Simulation summary

Be2Mg2Se3Te (R3m), +2% uniaxial strain along [1-100], other dimensions held by PBEsol -> energy relative to the unstrained cell 2.250 meV/atom, uniaxial stress, positive in tension 1.554 GPa
I6 Sn1 Sr2 (C2/m, monoclinic), (001)-plane biaxial strain: +3% by r2SCAN+D3(BJ) -> energy relative to the unstrained cell 5.055 meV/atom, mean in-plane stress, positive in tension 0.572 GPa
Al1 B2 N3 (P-4m2, tetragonal), (001)-plane biaxial strain: +1.5% by OFR2 -> energy relative to the unstrained cell 5.828 meV/atom, mean in-plane stress, positive in tension 8.691 GPa
S6 Ti1 Zr1 (Pm, monoclinic), shear strain of +3.6% between the [010] and [001] directions by r2SCAN+D3(BJ) -> energy relative to the unstrained cell 1.653 meV/atom, shear stress 0.733 GPa
In1 N2 Sc1 (P3m1, trigonal), -4.5% uniaxial deformation along [1-100], cell otherwise fixed by PBEsol -> energy relative to the unstrained cell 22.24 meV/atom, uniaxial stress, positive in tension -10.55 GPa
In1 O8 Sc3 Sr2 (Cm, monoclinic), (100)-plane biaxial strain: +0.75% by r2SCAN+SOC -> energy relative to the unstrained cell 1.219 meV/atom, mean in-plane stress, positive in tension 2.015 GPa
Fe1 In2 Ru1 Sc2 (Amm2, orthorhombic), +1.2% axial strain in the [100] direction by MACE-MPA-0 (machine-learned potential) -> energy relative to the unstrained cell 1.095 meV/atom, uniaxial stress, positive in tension 1.640 GPa
Ag1 Ti2 (I4/mmm, tetragonal), +1% axial strain in the [100] direction by MACE-MPA-0 (machine-learned potential) -> energy relative to the unstrained cell 0.762 meV/atom, uniaxial stress, positive in tension 1.408 GPa
zinc monosulfide (P3m1, trigonal), (11-20)-plane biaxial strain: +2%, cell clamped out of plane by r2SCAN+rVV10 -> energy relative to the unstrained cell 8.794 meV/atom, mean in-plane stress, positive in tension 3.498 GPa
ScAlN2 (P4/mmm), +3.6% biaxial strain in the (001) plane, other dimensions held by WC -> energy relative to the unstrained cell 38.02 meV/atom, mean in-plane stress, positive in tension 15.62 GPa
PbCdSe2 (R-3m), +2% uniaxial strain along [0001], other dimensions held by PET-MAD-S 1.6 (machine-learned potential) -> energy relative to the unstrained cell 2.734 meV/atom, uniaxial stress, positive in tension 1.662 GPa
zinc aluminum selenide (I-42m, tetragonal), (110)-plane biaxial strain: -1% by PBEsol -> energy relative to the unstrained cell 1.544 meV/atom, mean in-plane stress, positive in tension -1.076 GPa
P1 S3 Sn1 (R-3, rhombohedral), -3% axial strain in the [11-20] direction by LDA (remark: doubtful: the cells may differ in a second way, such as a distortion that only some of them made, so their differences needn't come from the stated change) -> energy relative to the unstrained cell -0.319 meV/atom, uniaxial stress, positive in tension 0.160 GPa
LaRu2GeP (I4mm), +1% biaxial strain in the (001) plane by SevenNet-0 (machine-learned potential) -> energy relative to the unstrained cell 2.226 meV/atom, mean in-plane stress, positive in tension 1.907 GPa
Al3 As2 Ga1 Sb2 (P3m1, trigonal), shear strain of +1.12% between the [0001] and [11-20] directions by r2SCAN+rVV10+SOC -> energy relative to the unstrained cell 0.292 meV/atom, shear stress 0.323 GPa
SnGe3SeTe3 (Pm), -1.5% biaxial strain in the (001) plane by rVV10 -> energy relative to the unstrained cell 2.861 meV/atom, mean in-plane stress, positive in tension -1.036 GPa
silver sesquioxide (Fdd2, orthorhombic), +3% axial strain in the [001] direction by vdW-DF2 -> energy relative to the unstrained cell 1.261 meV/atom, uniaxial stress, positive in tension 0.817 GPa
GaAl2BP4 (P3m1), +1.5% biaxial strain in the (0001) plane by r2SCAN -> energy relative to the unstrained cell 5.334 meV/atom, mean in-plane stress, positive in tension 3.084 GPa
As4 In5 Sb1 (I-4, tetragonal), shear strain of +2.4% between the [001] and [110] directions by PET-OMat-S (machine-learned potential) -> energy relative to the unstrained cell 1.786 meV/atom, shear stress 0.766 GPa
BaNbP2O8 (C2/m), +2.25% uniaxial strain along [100], other dimensions held by HSE06 -> energy relative to the unstrained cell 1.885 meV/atom, uniaxial stress, positive in tension 1.832 GPa
CuPt-ordered InAlP2 (R3m), +1% uniaxial strain along [0001] by GFN1-xTB (tight binding) -> energy relative to the unstrained cell 0.758 meV/atom, uniaxial stress, positive in tension 0.998 GPa
Cd1 F1 O2 Sb1 (P21/m, monoclinic), (100)-plane biaxial strain: +1% by r2SCAN+D3(BJ) -> energy relative to the unstrained cell 1.307 meV/atom, mean in-plane stress, positive in tension 1.362 GPa
C3 Hf1 Zr2 (P3m1, trigonal), (0001)-plane biaxial strain: +1.6% by PBEsol -> energy relative to the unstrained cell 5.210 meV/atom, mean in-plane stress, positive in tension 3.242 GPa
cooperite (platinous sulfide), +2% axial strain in the [100] direction by PBEsol -> energy relative to the unstrained cell 3.456 meV/atom, uniaxial stress, positive in tension 3.041 GPa